Calculated properties

DFT-HSE06 predicts that a neutral Rh vacancy (14-fold site) in Rh3In4 [R-3m] (28-atom cell, Rh-rich) (remark: doubtful: it includes the strain energy of another functional's geometry) has a defect formation energy of 1.21 eV.